1. Ag2CdGeS4 [Pmn21], W substituting for Ag, 1 in 8: DFT-LDA net spin moment of the cell 0.925 μB, largest spin moment on one atom 0.503 μB
2. CaY2Au3 [#123], (110) face, 10.1 Å film: HSE12s+SOC work function 3.17 eV